Calculated properties

When diffusion of the S_O-v_O complex in rutile GeO2 in P42/mnm, No. 136 (path: the lowest for long-range travel, charge 0) is calculated with PBEsol (remark: a rival form or path lies close; not checked against measurements), the lowest principal value of the migration dipole tensor, P_saddle − ⟨P_ground⟩ with the ground state averaged over its orientations (positive when it dilates the lattice) is 13.3 eV, the intermediate principal value of the saddle-point elastic dipole tensor relative to the orientation-averaged ground state (positive = expansive) is 28.5 eV and the largest principal value of the saddle-point elastic dipole tensor relative to the orientationally averaged ground-state dipole tensor (positive for lattice expansion) is 30.5 eV.
When the Tc_Ti defect in antiferrodistortive SrTiO3 (charge +2, spin 1/2, about C1 symmetry, nucleus: Tc with 6 O at 1.82 to 1.98 Å, part of the defect and with the most spin) is calculated with DD-PBE0 on HSE06 geometries (remark: transition-metal guests' couplings missed their lab check; some of the distortion may be the host's own; the orbital term is left out, and may be large), the ⁹⁹Tc dipolar hyperfine constant b (A∥ = a + 2b) is -129 MHz.
We ran r2SCAN on an O atom (bonded to 3 In; to 4 In without the defect; 3.01 Å from the defect) at interstitial H (charge -1; as a hydroxyl; nearest metals In at 2.5 Å, Ga at 2.7 Å, In at 2.8 Å, In at 2.8 Å and Ga at 2.9 Å) in amorphous indium-gallium oxide (2:1 In:Ga) (remark: not checked against measurements; a learned potential made the glass; it may ionize in a larger cell; metals trap two of the electrons, and in HSE06 such forms are almost never as stable as charge +1; includes a lasting rearrangement of the glass; without the cell's charged background, about 0.2 eV higher per unit of positive charge; with the core hole its sign may differ) and found that its initial-state O 1s core-level binding energy shift relative to the O average in the defect-free film is -0.41 eV and its initial-state ΔBE(O 1s) vs. the same atom without the defect is -0.51 eV.
We ran RPBE on a single W adatom on Ti-substituted Cu(100) (Ti in 1/4 of the top layer) (remark: the same calculation in r2SCAN+rVV10 missed its lab check on metal adatoms; the adatom is metastable, as it's lower once it enters or rearranges the surface; the added element's arrangement is assumed) and found that its adsorption energy relative to the free atom (negative = bound) is -4.396 eV.
When a surface Ge atom (bonded to 3 Ge, and to Al of the adsorbate; 0.2 Å below the adsorbate-free surface's top heavy atom) beside intact adsorbed AlEt3 on bare Ge(100) in the p(2×2) buckled-dimer reconstruction (0.78 nm⁻² coverage) is calculated with r2SCAN ΔSCF on r2SCAN+rVV10 geometries (remark: its lab check passed, but had no case like this; a 3p hole stands in for the 3d one; at best metastable, as a reacted form is lower), the Ge 3d5/2 core-level binding energy (CLBE, from the surface's pre-adsorption vacuum level, aligned to one measured peak) is 33.41 eV, the Ge 3d5/2 core-level shift with respect to the substrate line is -0.39 eV, the initial-state part of BE(Ge 3d5/2) − BE(substrate Ge 3d5/2) is -0.42 eV and the ΔBE_final(Ge 3d5/2) vs. substrate peak is 0.03 eV.
When the gas-phase dissociation Ti(OMe)3(OSiMe3) → Ti(OMe)3 + OSiMe3 is calculated with PBE0-D3(BJ)//ωB97X-D3(BJ) (remark: not checked against measurements), the bond strength (BDE, 0 K) is 4.67 eV.
When a short-circuited TiN(111)/Hf0.5Zr0.5O2(001)/TiN(111) capacitor with a polar Pca2_1 film and Ti-terminated electrodes (8 cation planes thick, ordered alloy, rock-salt TiN strained to fit the film, abrupt single-domain model, polarization counted from cubic fluorite, with Y in place of all the outermost cations and 1/2 O removed for each outermost cation at its top interface, polarized toward the top interface) is calculated with TASK on r2SCAN+rVV10 geometries (remark: the same calculation in HSE06 missed its lab check), the φBn at the interface where P points from the electrode into the film is 1.05 eV, the n-type Schottky barrier with polarisation pointing towards the interface is 0.59 eV, the Schottky barrier for holes ΦBp (P away from the contact) is 4.27 eV and the EF − EV at the interface that the polarisation points towards is 4.74 eV.
We ran LAK on r2SCAN geometries on InN:Se (P6₃mc) with [Se] = 8.9×10²⁰ cm⁻³ (2.78% of N sites) (neutral dopants in a periodic supercell, undoped r2SCAN lattice parameters, without SOC) (remark: not checked against measurements) and found that its εF − εc is 1.503 eV.
We ran r2SCAN on an excess Ir atom dissolved in OSG (SiCOH) with 1 methyl : 3 Si (charge state +2, averaged over the lowest-energy site in each cell) (remark: the glass is a bond-switching model) and found that its Bader charge of Ir is 0.90 e and its N↑ − N↓ is 1 μ_B.
When Al on Zr's site next to Cl on O's site in monoclinic ZrO2 in P21/c (charge -1, spin 1/2, on the O site with 3 Zr at a mean 2.09 Å, about C1 symmetry, nucleus: Zr with 7 O at 2.05 to 2.30 Å, 3.29 Å from the atom with the most spin) is calculated with HSE06 (remark: not checked against measurements), the ⁹¹Zr nuclear quadrupole coupling constant (NQCC) is -22.1 MHz and the ηQ is 0.29.
We ran DD-PBE0 on HSE06 geometries on the Co_C defect in diamond (C) (charge -1, spin 1, about C3v symmetry, nucleus: Co with 4 C at 1.76 Å, part of the defect and with the most spin) (remark: transition-metal guests' couplings missed their lab check; the orbital term is left out, and may be large) and found that its isotropic hyperfine coupling constant of ⁵⁹Co is -42.6 MHz and its axial hyperfine interaction constant b for Co-59 (A∥ = a + 2b) is -110 MHz.
We ran LC-ωPBE-D3(BJ)/SMD//B3LYP-D4 on Si-H bond cleavage in Si(SiH3)3-H (Si cluster model) by aqueous F⁻ (microsolvated with 1 extra H2O, 1 mol·L⁻¹ etchant, associative (via adduct)) (remark: this method missed its lab check; with so few waters the barrier may be far off) and found that its overall free-energy barrier ΔG‡ (25 °C, largest climb from the reactants or any earlier minimum) is 83.6 kJ mol⁻¹ and its log10 of the Eyring rate constant per bond (s⁻¹) at 25 °C and 1 M etchant is -1.8.
We ran r2SCAN+rVV10 on the etch step *Al + *OH + HI(g) → *Al-I + H2O(g) (HI turning OH into H2O) on hydroxylated alpha-phase Al2O3(0001) carrying 5.1 on-top OH and 5.1 bridging OH per nm² (1.37 nm² supercell) (remark: the saddle covers only a later part of the step; the saddle may be that of another motion; charges from the smooth valence density) and found that its net atomic charge of the reacting Al in the TS from Bader analysis is 2.48 e, its net atomic charge of the reacting O in the TS from Bader analysis is -1.43 e, its net atomic charge of the reacting I in the TS from Bader analysis is -0.64 e and its net atomic charge of the reacting H in the TS from Bader analysis is 0.64 e.
When the Mg_In–P_In pair in ZB InP (defect charge -1, C1 point symmetry) is calculated with r2SCAN (remark: further local modes may be missing), the mean P–P distance (defect P to 3 neighbours, 64-site cell, 1 k-point) is 2.256 Å, the mean Mg–P distance over 3 neighbors of the defect Mg atom in a 64-site cell with one k-point is 2.527 Å and the net μ_spin is 0 μ_B.
When a free-standing 1.17 nm thick (110) film of Nb in Im-3m (5 atomic layers, with 6.4 F atoms/nm² adsorbed in an ordered layer on the top face, 300 K, current along [1-1-1]) is calculated with RPBE on rescaled r2SCAN geometries (remark: not checked against measurements), the ballistic conductance per unit width for a Fermi level shift of -0.2 eV is 18.2 G₀/nm, the ballistic conductance per unit width for a Fermi level shift of -0.1 eV is 17.3 G₀/nm, the ballistic conductance per unit width for a Fermi level shift of +0.1 eV is 15.5 G₀/nm and the ballistic conductance per unit width for a Fermi level shift of +0.2 eV is 14.8 G₀/nm.
When an ordered monolayer of the aminosilane C10H16F9NSi (O-H* + R-SiMe2(NMe2) → O-SiMe2R* + HNMe2, R = 1H,1H,2H,2H-perfluorohexyl) on (0001)-oriented alpha-quartz SiO2 substrate with 9.7 geminal surface hydroxyls per nm² (2-molecule cell, 2.44 molecules/nm²) is calculated with rev-vdW-DF2 (remark: this kind of calculation missed its lab check; such changes were mostly too negative), the work function shift relative to the uncoated surface, from the vacuum potential step in the absence of band bending is -0.03 eV.
When the reaction Ga-O + HBr → Ga-Br + H-O of one molecule with one Ga-O bond in amorphous-phase Ga2O3 (one typical bond, r = 2.01 Å, θ(Ga–O–Ga) = 107°/131° to it, nearest neighbors of attacked Ga: 6 O, of leaving O: 3 Ga) is calculated with PBE0-D3(BJ) on r2SCAN+rVV10 geometries (remark: a learned potential made the glass), the calculated Γ-point band gap of the cell before the molecule is introduced is 4.38 eV.
When the reaction O-TiCl3* + H2O → O-TiCl2(OH)* + HCl (co-reactant's ligand exchange; following O-H* + TiCl4 → O-TiCl3* + HCl; the grafted Ti is bonded to one O and one OH of the surface) on anatase TiO2(001) with a terminal hydroxyl coverage of 4.7 OH/nm² (surface cell area 1.28 nm²) is calculated with RPBE//r2SCAN+rVV10 (remark: not checked against measurements), the ΔE_rxn from the separated reactants to the separated products, at the most favourable site found is -0.34 eV.
We ran r2SCAN ΔSCF on r2SCAN+rVV10 geometries on a C atom (bonded to 2 O) of intact adsorbed CO2 on HfO2(001) (monoclinic, fluorinated, bridging F: 7.6 nm⁻²) (0.95 nm⁻² coverage) (remark: not checked against measurements; one of several forms of this termination; the surface is metastable, as it has a lower form; less sure, as electrons probably drifted into a level that the hole pulls down) and found that its carbon 1s core-electron binding energy shift (ΔCEBE) from C bonded to 2 O in gaseous CO2 is -0.44 eV and its final-state contribution to the C 1s core-level shift relative to C bonded to 2 O in gas-phase CO2 is -1.77 eV.
When the reaction Al(CH3)3(g) → Al(CH3)2* + CH3* (dissociative adsorption; Al(CH3)2 goes to the Sb atom and CH3 to the Ga atom) at two bonded surface atoms (bare Ga and bare Sb) on bare GaSb(110) (surface cell area 1.58 nm²) is calculated with rev-vdW-DF2//r2SCAN+rVV10 (remark: not checked against measurements), the binding energy before reaction (negative if bound) is -0.58 eV and the reaction energy from separated reactants to product is -0.83 eV.
We ran rev-vdW-DF2 on the reaction Co(acac)3* → Co(acac)2* + acac* on Si-terminated CoSi2(111) precovered with 4.0 Si per nm² (1.49 nm² cell, acac: acetylacetonate) (remark: DFT didn't follow the whole path) and found that its cobalt-oxygen distance in the activated complex (bond being broken) is 1.96 Å, its abs(ν_imag) at the TS, rigid slab is 16 cm^-1, its net charge on the adsorbate at the saddle point (Bader partitioning) is -1.00 e and its ΔE_ZPE‡ for the forward reaction is 0.01 eV.
We ran CCSD(T)//ωB97X-D3(BJ) on the reaction NbCl5(NH3)(g) + e⁻ → NbCl5(g) + NH3⁺(g) + 2e⁻ (remark: not checked against measurements) and found that its thermodynamic threshold energy at 0 K is 11.25 eV.
We ran r2SCAN+rVV10 on a single Sn adatom on Si(100)-(2×1), with one Cl on each dimer atom (remark: this method missed its lab check on metal adatoms; the adatom is metastable, as it's lower once it enters or rearranges the surface) and found that its adsorption energy relative to the free atom (negative = bound) is -1.335 eV.
When an O atom (of a hydroxyl; neighbours Ga at 1.92 Å (which has 5 O), In at 2.18 Å (5 O); H at 0.980 Å; 0.98 Å from the defect) at interstitial H (charge +1; as a hydroxyl; nearest metals Ga at 2.5 Å, In at 2.6 Å, Zn at 2.7 Å, Ga at 2.9 Å and Ga at 3.3 Å) in non-crystalline In–Ga–Zn oxide with [In]:[Ga]:[Zn] = 1:3:2 (broadened by 1 eV, energy scale aligned to the experimental peak of ZnO) is calculated with r2SCAN with half a core hole (remark: not checked against measurements; a learned potential made the glass), the O K-edge σ_abs at peak 1 of 2 is 0.93 Mb and the O K-edge XAS peak cross-section (peak 2 of 2) is 1.25 Mb.